fluorite-type Al2Cu(110), d_slab = 8.2 Å
functional: DFT (PBE)
mean nearest-neighbour distance: 2.504 Å
extent of the slab's atomic coordinates along the surface normal: 6.162 Å
shortest interatomic contact: 2.500 Å

Ge4STe2Se, sheet
functional: DFT (PBEsol)
mean nearest-neighbour distance: 2.555 Å
geometric thickness (center to center of the outermost atoms): 3.171 Å
lattice parameter a: 8.053 Å
unit cell dimension b: 8.235 Å
avg. distance from Se to its 3 NNs: 2.598 Å
avg. distance from Te to its 3 NNs: 2.797 Å

Ge3C (P-4m2), (100) surface, 5.4 Å film
functional: DFT (PBEsol)
mean nearest-neighbour distance: 2.158 Å
extent of the slab's atomic coordinates along the surface normal: 4.818 Å
shortest interatomic contact: 1.950 Å

SrCrO4 (P21/c), (001) surface, 10.3 Å film
functional: DFT (PBEsol)
remark: doubtful
mean nearest-neighbour distance: 1.787 Å
extent of the slab's atomic coordinates along the surface normal: 9.980 Å
shortest interatomic contact: 1.615 Å

MgGeN2(11-20) (R3m), d_slab = 9.6 Å
functional: DFT (PBEsol)
mean nearest-neighbour distance: 1.857 Å
extent of the slab's atomic coordinates along the surface normal: 8.546 Å
shortest interatomic contact: 1.728 Å

Ti2Ni2GeSi(100) (Pmn21), d_slab = 3.7 Å
functional: DFT (PBEsol)
mean nearest-neighbour distance: 2.361 Å
extent of the slab's atomic coordinates along the surface normal: 2.374 Å
shortest interatomic contact: 2.241 Å

ZrTiO4, (001) thin film, ~8 Å slab cut parallel to {001} of the tetragonal parent structure, with Se occupying the outermost O sites
functional: DFT (PBE)
mean nearest-neighbour distance: 2.074 Å
geometric thickness (center to center of the outermost atoms): 8.233 Å
nearest-neighbor distance between a substituted site and the rest of the film: 2.404 Å

HfO2 (P42/nmc), (100) surface, 8.9 Å film
functional: DFT (PBEsol)
mean nearest-neighbour distance: 2.042 Å
extent of the slab's atomic coordinates along the surface normal: 7.245 Å
shortest interatomic contact: 1.998 Å

HfNbCN(11-20) (R3m), d_slab = 6.4 Å
functional: DFT (PBE)
mean nearest-neighbour distance: 2.117 Å
extent of the slab's atomic coordinates along the surface normal: 4.795 Å
shortest interatomic contact: 2.068 Å

CuAuSn(001) (I4/mmm), d_slab = 12.8 Å
functional: DFT (PBEsol)
mean nearest-neighbour distance: 2.703 Å
extent of the slab's atomic coordinates along the surface normal: 10.47 Å
shortest interatomic contact: 2.641 Å

rock-salt ZrN (Fm-3m), (001) surface, 9.1 Å film
functional: DFT (PBEsol)
mean nearest-neighbour distance: 2.196 Å
extent of the slab's atomic coordinates along the surface normal: 6.881 Å
shortest interatomic contact: 2.117 Å

RuCoGeSi(001) (P21), d_slab = 4.7 Å
functional: DFT (PBEsol)
mean nearest-neighbour distance: 2.318 Å
extent of the slab's atomic coordinates along the surface normal: 3.711 Å
shortest interatomic contact: 2.254 Å

CuIn2(010) (C2/m), d_slab = 7.1 Å
functional: DFT (PBE)
mean nearest-neighbour distance: 2.613 Å
extent of the slab's atomic coordinates along the surface normal: 5.370 Å
shortest interatomic contact: 2.560 Å

Ti2Ga (P63/mmc), (10-10) surface, 3.9 Å film
functional: DFT (PBEsol)
mean nearest-neighbour distance: 2.585 Å
extent of the slab's atomic coordinates along the surface normal: 2.574 Å
shortest interatomic contact: 2.530 Å

MgCdZnO3(010) (Cm), d_slab = 6.6 Å
functional: DFT (PBEsol)
mean nearest-neighbour distance: 1.940 Å
extent of the slab's atomic coordinates along the surface normal: 5.118 Å
shortest interatomic contact: 1.845 Å

Sn2GeTe5Se, nanosheet
functional: r2SCAN meta-GGA
mean nearest-neighbour distance: 2.806 Å
geometric thickness (center to center of the outermost atoms): 3.577 Å
lattice parameter a: 3.992 Å
unit cell dimension b: 20.71 Å
avg. distance from Se to its 3 NNs: 2.689 Å
avg. distance from Te to its 3 NNs: 2.905 Å

NbWS4 (Pmma), nanosheet, 1-layer-thick film
functional: PBE+D3(BJ)
mean nearest-neighbour distance: 2.422 Å
geometric thickness (center to center of the outermost atoms): 3.149 Å
lattice parameter a: 3.243 Å
unit cell dimension b: 5.629 Å

MoReS2Te2 (Imm2), (110) surface, 15.1 Å film
functional: DFT (PBEsol)
mean nearest-neighbour distance: 2.461 Å
extent of the slab's atomic coordinates along the surface normal: 14.26 Å
shortest interatomic contact: 2.275 Å

SnGeO4, (100) thin film, ~10 Å slab cut parallel to {110} of the tetragonal parent structure, with Se occupying the outermost O sites
functional: DFT (PBEsol)
mean nearest-neighbour distance: 2.017 Å
geometric thickness (center to center of the outermost atoms): 10.95 Å
nearest-neighbor distance between a substituted site and the rest of the film: 2.628 Å

WAl4 (I4/m), (110) surface, 4.6 Å film
functional: DFT (PBE)
mean nearest-neighbour distance: 2.662 Å
extent of the slab's atomic coordinates along the surface normal: 3.554 Å
shortest interatomic contact: 2.652 Å

PtSn4-type IrSn4(110), d_slab = 11.3 Å
functional: DFT (PBE)
mean nearest-neighbour distance: 2.712 Å
extent of the slab's atomic coordinates along the surface normal: 10.38 Å
shortest interatomic contact: 2.673 Å

Hf2P2S(10-11) (P-3m1), d_slab = 12.4 Å
functional: DFT (PBE)
mean nearest-neighbour distance: 2.466 Å
extent of the slab's atomic coordinates along the surface normal: 11.55 Å
shortest interatomic contact: 2.200 Å

2H-GaSb(10-10), d_slab = 7.6 Å
functional: DFT (PBE)
mean nearest-neighbour distance: 2.649 Å
extent of the slab's atomic coordinates along the surface normal: 5.671 Å
shortest interatomic contact: 2.614 Å

CoFe(010) (Cmmm), d_slab = 16.2 Å
functional: DFT (PBE)
mean nearest-neighbour distance: 2.440 Å
extent of the slab's atomic coordinates along the surface normal: 14.31 Å
shortest interatomic contact: 2.387 Å